Calculations on monoclinic Cs2AgAuO2 [C2/m] (1 + 1 superlattice) with DFT-r2SCAN yield a mean distance from Au to its 2 nearest neighbours of 2.025 Å and a mean distance from Ag to its 2 nearest neighbours of 2.062 Å.